1. gaseous CrO2(NEtMe)2, name: bis(ethylmethylamido)dioxochromium: ωB97M-V//ωB97X-D3(BJ) (remark: not checked against measurements; the double hybrid and the other functionals disagree; spin-contaminated) vertical ionization energy 7.71 eV, adiabatic ionization energy 7.34 eV
2. the aqueous cleavage of the Si-N bond of Si(OH)2-NH in the ring Si(OH)2NH(SiH2NH) (a cluster model of silicon nitride) by HF, 3 further explicit waters, etchant at 1 mol/L, direct path with no adduct: PBE0-D3(BJ)/SMD//B3LYP-D4 (remark: this method missed its lab check; the change with temperature is unreliable; ωB97M-V's Si-N barriers are far below those from measured etch rates) log10 of the Eyring rate per bond in s⁻¹ (80 °C, 1 mol/L of etchant) 7.3
3. α-cristobalite SiO2(101) with 4.9 single silanols per nm², reaction O-GaEt(OH)* + H2O → O-Ga(OH)2* + C2H6 (co-reactant's ligand exchange; following O-H* + GaEt3 → O-GaEt2* + C2H6 and then O-GaEt2* + H2O → O-GaEt(OH)* + C2H6; the grafted Ga is bonded to one O and one OH of the surface), 1.63 nm² cell: HSE06-D3(BJ)//r²SCAN+rVV10 (remark: not checked against measurements; includes a rearrangement of the surface) adsorption energy before reaction (negative if bound) -1.00 eV
4. reaction Ru(CH2CHCHCH2)(PhEt)* → Ru(CH2CHCHCH2)* + PhEt* on Ru(10-15) precovered with 5.9 O per nm², 1.69 nm² cell, PhEt: ethylbenzene: harmonic transition-state theory on r²SCAN+rVV10//rev-vdW-DF2 (remark: the same calculation in rev-vdW-DF2 missed its lab check on clean surfaces' barriers; the layer rearranges into a higher form than its reference, and a lower one may exist; the search may have missed a lower arrangement of the layer; a lower path, on which other bonds change too, may exist; only an estimate, as no saddle converged; may be too fast, as any rise to the separated fragments isn't counted) log10 of the forward rate constant in s⁻¹ (200 °C) 6.5, log10 of the forward rate constant in s⁻¹ (300 °C) 7.6, log10 of the forward rate constant in s⁻¹ (400 °C) 8.3, log10 of the reaction probability per collision from the gas (300 °C, if the layer doesn't block it) 0.0
5. amorphous multicomponent oxide with In, Ga and Zn cations in a mole ratio of 2:3:1, O atom (bonded to 1 In and 2 Ga; 2.98 Å from the defect) at an O vacancy (charge 0; the missing O was bonded to 1 In, 2 Ga and 1 Zn; nearest metals In at 1.6 Å, Ga at 1.7 Å, Ga at 2.3 Å, Zn at 2.8 Å and Ga at 3.4 Å): HSE06 on r²SCAN geometries (remark: such values missed their lab check; a learned potential made the glass) quadrupole coupling C_Q of ¹⁷O 6.00 MHz
6. gallium(III) nitride, Au interstitial defect (Au<sub>i</sub>), charge +1, atom: N with 3 Ga at 1.90 to 2.04 Å and 1 Au at 1.97 Å, 2.0 Å from the defect: HSE06 ΔSCF on r²SCAN geometries (remark: such values missed their lab check) core-level N 1s binding-energy shift (relative to the perfect crystal) 0.04 eV
7. Zn_5 cluster adsorbed on Mo(110), lowest-energy isomer identified, without surface reaction: r²SCAN+rVV10 (remark: this method missed its lab check) binding energy per atom against isolated adatoms (positive if bound) 0.24 eV, energy to detach one atom as an isolated adatom 0.40 eV, energy per atom relative to the bulk metal -0.47 eV, binding energy per atom against free atoms (positive if bound) 2.15 eV, energy to split into adsorbed clusters of 3 and 2 atoms 0.48 eV
8. amorphous Al<sub>2</sub>O<sub>3</sub> film on amorphous In<sub>3</sub>GaZn<sub>2</sub>O<sub>8</sub>, Al atom (bonded to 4 O at 1.78 to 1.89 Å; 1.9 Å from the defect's centre; 2.9 Å into the amorphous Al2O3 from the interface) at an O vacancy (charge 0; 3.3 Å into the amorphous Al2O3 from the interface) in a stack: r²SCAN ΔSCF on HSE06 geometries (remark: atoms' shifts narrowly missed their lab check; one small model of the interface; the frozen core made Al's shifts 12% off in test molecules) core-level Al 2p binding-energy shift (relative to the mean line inside the amorphous Al2O3 without the defect) -0.57 eV
9. fluorinated α-Al<sub>2</sub>O<sub>3</sub>(0001) with 15.3×10¹⁴ F/cm², ligand transfer F* + Al(C2H5)3 → C2H5* + AlF(C2H5)2, which hands C2H5 to a top Al atom (originally bonded to 3 O and 3 F), surface area of 1.37 nm² per cell: RPBE//r²SCAN+rVV10 (remark: not checked against measurements; a surface atom is also pulled from its site) reaction energy (from the separated reactants to the adsorbed products, before desorption) 0.73 eV
10. polar orthorhombic (Pca21) ZrO<sub>2</sub> with Sr on 6.25% of the cation sites and W on 6.25% of the cation sites, at zero stress, single quasirandom Zr<sub>28</sub>Sr<sub>2</sub>W<sub>2</sub>O<sub>64</sub> supercell without domain walls, tensor axes: 1 long axis, 3 along P (P = 0 in fluorite): LDA (remark: not checked against measurements) piezoelectric constant d33,f of a clamped film (along c) -6.08 pm/V
11. gas-phase proton-transfer reaction WCl<sub>4</sub>I<sub>2</sub> + HI → WCl<sub>3</sub>I<sub>3</sub> + HCl: PW6B95-D3(BJ)//ωB97X-D3(BJ) (remark: the same calculation in ωB97M-V missed its lab check on transition metals' reaction enthalpies) reaction enthalpy at 298 K 9.9 kJ/mol
12. monoclinic ZrO<sub>2</sub>, space group P21/c, -1% biaxial strain relative to the polar phase's (011) plane, lowest-energy orientation for this phase: r²SCAN+rVV10 mean bond length of Zr 2.145 Å
13. zincblende boron nitride, migration of the Ta interstitial, path: the lowest for long-range travel, charge +2: r²SCAN (remark: a rival form or path lies close; not checked against measurements) migration barrier at a hydrostatic volume change of -1.5% 2.437 eV, migration barrier at a hydrostatic volume change of +1.5% 2.302 eV, migration barrier at -2% biaxial strain in the (001) plane in the most favourable orientation 3.144 eV, migration barrier at +2% biaxial strain in the (001) plane in the most favourable orientation 2.452 eV, migration barrier at -1% strain under uniaxial stress along [110] in the most favourable orientation 2.513 eV, migration barrier at +1% strain under uniaxial stress along [110] in the most favourable orientation 2.341 eV
14. Mg_S defect in a free-standing 2H-WS<sub>2</sub> monolayer: r²SCAN+rVV10 most stable charge with Fermi level in mid gap 0.00 e
15. amorphous multicomponent oxide with In, Ga and Zn cations in a mole ratio of 2:1:3, O atom (neighbours Zn at 2.01 Å (which has 4 O), In at 2.13 Å (5 O), In at 2.16 Å (5 O), In at 2.23 Å (5 O); 2.6 Å from the defect) at an O vacancy holding two H (charge 0; as two H on metals; the missing O was bonded to 3 In and 1 Zn; nearest metals In at 2.0 Å, In at 2.1 Å, Zn at 2.5 Å, In at 2.6 Å and Zn at 3.2 Å): r²SCAN (remark: such values missed their lab check; a learned potential made the glass) quadrupole coupling C_Q of ¹⁷O -3.39 MHz, field-gradient asymmetry η 0.33
16. gaseous Ir(acac)3, name: tris(acetylacetonato)iridium: binary-encounter-Bethe (BEB) theory on G0W0 levels//ωB97X-D3(BJ) (remark: not checked against measurements) total electron-impact ionization cross section at 8 eV 0.340 Å², total electron-impact ionization cross section at 10 eV 2.04 Å², total electron-impact ionization cross section at 12 eV 4.54 Å², total electron-impact ionization cross section at 15 eV 9.89 Å², total electron-impact ionization cross section at 20 eV 21.9 Å², total electron-impact ionization cross section at 30 eV 39.3 Å²
17. bare rhodium (111) substrate, band of the symmetric Mo-Cl stretch of Cl bonded to Mo and Rh (mixed with the Rh-Cl stretch of Cl bonded to Mo and Rh; one mode per cell) at the reacting site after the step MoCl5 → MoCl4* + Cl*, in-plane cell area of 1.0 nm²: rev-vdW-DF2 (remark: such values missed their lab check in r2SCAN+rVV10; the product may have lower forms) harmonic wavenumber 311 cm-1
18. adsorbate-free Ni(111) surface, ordered monolayer of the amine C8H19N (R-NH2 → RNH2*, R = octyl), 2-molecule cell, 5.5 molecules/nm²: r²SCAN+rVV10 on rev-vdW-DF2 geometries (remark: not checked against measurements; uncertain by about 0.2 μB; not every molecule is bonded to the surface) change in the ferromagnetic slab's spin moment on coating -0.2 μB per molecule
19. nickel disilicide [No. 225], complex formed by a N interstitial defect and a Si vacancy defect (N<sub>i</sub>–Vac<sub>Si</sub>), in a hole beside the vacant site: r²SCAN (remark: not checked against measurements; the real crystal may never be dilute in its defects) formation energy relative to that of off-center N on Si's site -0.31 eV, formation energy relative to that of N's most stable site (extreme Ni-rich limit, where a native defect costs no energy) 0.04 eV, formation energy relative to that of N's most stable site (extreme Si-rich limit, where a native defect costs no energy) 1.98 eV, formation energy relative to that of N's most stable site (chemical potentials midway between their two extremes) 0.85 eV
20. intermediate of the gas-phase reaction MoO2Br2 + Si(OH)3(Si(OH)3) → MoO2(Si(OH)3)Br + SiBr(OH)3, singlet, whose only reacting bonds are the old Si-Si and the new Si-Br, off the path; second reactant: a molecular model of an oxygen vacancy, which is an Si-Si bond; surface modeled: silica: PBE0-D3(BJ)//ωB97X-D3(BJ) (remark: not checked against measurements) enthalpy at 298 K relative to the separated reactants -26.0 kJ/mol
21. hexagonal lanthanum(III) oxide [No. 164], complex formed by substitutional Al on the La site and an O vacancy defect (Al<sub>La</sub>–Vac<sub>O</sub>), charge +1, at a 6-fold site of O, C1 but nearly Cs symmetry, local vibrational mode: the 4th highest of 4, mainly a stretch of O-Al: r²SCAN (remark: its lab check passed, but had no case like this) harmonic wavenumber 608 cm-1
22. gas-phase protonolysis of (EtCp)Rh(CO)2 by CH<sub>3</sub>CH<sub>2</sub>OH, giving Rh(CH<sub>3</sub>CH<sub>2</sub>O)(CO)<sub>2</sub> and EtCpH, EtCpH: 1-ethylcyclopentadiene: transition-state theory with Eckart tunneling on PW6B95-D3(BJ)//ωB97X-D3(BJ) (remark: the same calculation in ωB97M-V missed its lab check on rates) log10 of the rate constant in cm³ molecule⁻¹ s⁻¹ (100 °C, high-pressure limit) -30.7, log10 of the rate constant in cm³ molecule⁻¹ s⁻¹ (200 °C, high-pressure limit) -27.4, log10 of the rate constant in cm³ molecule⁻¹ s⁻¹ (300 °C, high-pressure limit) -25.3, log10 of the rate constant in cm³ molecule⁻¹ s⁻¹ (400 °C, high-pressure limit) -23.8
23. La substituting for Hf at the (100) twin boundary in monoclinic HfO2, charge -1, one solute atom per 1.10 nm²: DD-PBE0 (remark: not checked against measurements; no finite-size charge correction) segregation energy from a substitutional site in bulk HfO2 (negative if bound) (most stable site) -0.12 eV
24. copper [No. 225], Co-Mn complex formed by replacing two Cu atoms with one Co and one Mn, supercell with 108 lattice sites: r²SCAN Co-Mn distance (in the most stable configuration found) 2.56 Å
25. rutile stannic oxide [No. 136], substitutional Co on the Sn site (Co<sub>Sn</sub>), charge 0, spin 1/2, about D2h symmetry, nucleus: Co with 6 O at 1.91 to 1.93 Å, part of the defect and with the most spin: r²SCAN on HSE06 geometries (remark: not checked against measurements) quadrupole coupling eQVzz/h of ⁵⁹Co -113 MHz
26. gas-phase silylation reaction TaI<sub>5</sub> + Si<sub>2</sub>Cl<sub>6</sub> → Ta(SiCl<sub>3</sub>)I<sub>4</sub> + SiCl<sub>3</sub>I: transition-state theory with Eckart tunneling on ωB97M-V//ωB97X-D3(BJ) (remark: not checked against measurements) log10 of the rate constant in cm³ molecule⁻¹ s⁻¹ (100 °C, high-pressure limit) -41.8, log10 of the rate constant in cm³ molecule⁻¹ s⁻¹ (200 °C, high-pressure limit) -36.4, log10 of the rate constant in cm³ molecule⁻¹ s⁻¹ (300 °C, high-pressure limit) -32.9, log10 of the rate constant in cm³ molecule⁻¹ s⁻¹ (400 °C, high-pressure limit) -30.4
27. polar o-phase (Pca21) Hf<sub>0.5</sub>Zr<sub>0.5</sub>O<sub>2</sub> containing uncompensated O vacancies at a site concentration of 3.12%, (111)-oriented film at +2% epitaxial strain, biaxial, one Hf<sub>16</sub>Zr<sub>16</sub>O<sub>62</sub> special quasirandom structure, uniform switching through the Pbcm phase, oxygen ions passing through the cation planes: r²SCAN (remark: the same calculation in r2SCAN+rVV10 missed its lab check; real films switch at far lower fields) intrinsic coercive field from the path's steepest slope (forward) 16.2 MV/cm, intrinsic coercive field from the path's steepest slope (backward) 16.4 MV/cm
28. a-InZnO (In:Zn = 1:2), H atom (of a hydroxyl; nearest O at 1.060 and 1.42 Å; its O has Zn at 1.89 Å (which has 4 O), Zn at 1.94 Å (4 O), Zn at 2.05 Å (4 O)) at interstitial H (charge +1; as a hydroxyl; nearest metals Zn at 2.4 Å, Zn at 2.4 Å, Zn at 2.5 Å, Zn at 2.6 Å and In at 2.6 Å): LAK on r²SCAN geometries (remark: such values missed their lab check, which had only other elements; a learned potential made the glass) quadrupole coupling C_Q of ²H 0.085 MHz, field-gradient asymmetry η 0.10
29. w-AlN with 25% of the cation sites occupied by Mg and 25% by Hf (dopants filling adjacent c-planes in sequence), fully relaxed Al<sub>24</sub>Mg<sub>12</sub>Hf<sub>12</sub>N<sub>48</sub> supercell: LDA (remark: not checked against measurements) lattice constant a 3.242 Å, lattice constant c 5.187 Å
30. a-InZnO (In:Zn = 5:1), O atom (bonded to 2 In and 1 Zn; 3.70 Å from the defect) at an O vacancy holding one H (charge +1; as H on metal; the missing O was bonded to 3 In and 1 Zn; nearest metals In at 2.1 Å, In at 2.2 Å, In at 2.6 Å, Zn at 3.3 Å and In at 3.4 Å): r²SCAN (remark: such values missed their lab check; a learned potential made the glass) quadrupole coupling C_Q of ¹⁷O 3.90 MHz, field-gradient asymmetry η 0.42
31. amorphous In-Ga-Zn oxide (In:Ga:Zn = 2:1:1), O atom (bonded to 1 In and 3 Ga; 3.14 Å from the defect) at two interstitial H from a split H2 (charge 0; as one H on metal and a hydroxyl; the metals nearest to either H are In at 1.7 Å, Zn at 2.5 Å, Ga at 2.6 Å, In at 2.6 Å and Ga at 3.0 Å): HSE06 on r²SCAN geometries (remark: such values missed their lab check; a learned potential made the glass; the structure isn't a minimum in HSE06) quadrupole coupling C_Q of ¹⁷O 1.90 MHz
32. reaction Al(CH<sub>3</sub>)<sub>3</sub>* → Al(CH<sub>3</sub>)<sub>2</sub>* + CH<sub>3</sub>* on Al/Ir-terminated IrAl(110) precovered with 7.8 CH<sub>3</sub> per nm², in-plane cell area 1.02 nm²: harmonic transition-state theory on optB88-vdW//rev-vdW-DF2 (remark: the same calculation in rev-vdW-DF2 missed its lab check on clean surfaces' barriers; the surface itself rearranges; the layer rearranges into a higher form than its reference, and a lower one may exist; getting through the layer probably has a higher barrier; no saddle was found on the path) log10 of the reaction probability per collision from the gas (300 °C, if the layer doesn't block it) -18.7